Computed values

Task: estimate the PBE result for a neutral carbon-site vacancy (next to 6 Ta) in AlCHfTa [P-3m1, trigonal] (supercell size: 32 atoms).
Answer: density of states within about 0.4 eV of the Fermi level 0.452 states/eV per atom

Task: estimate the PBEsol result for a neutral Zr-on-Sn antisite in Zr3Sn [Fm-3m] (32-atom cell).
Answer: density of states within about 0.4 eV of the Fermi level 1.278 states/eV per atom

Q: What does PBE give for a cadmium atom occupying a silver lattice site (site 3 of 3) in dyscrasite (Ag3Sb) [Pmm2, orthorhombic] (16.7% Cd doping)?
A: The density of states within about 0.4 eV of the Fermi level is 0.341 states/eV per atom.

Q: What does PBEsol give for HfMo3WZr [R3m, rhombohedral]?
A: The density of states within about 0.4 eV of the Fermi level is 0.555 states/eV per atom.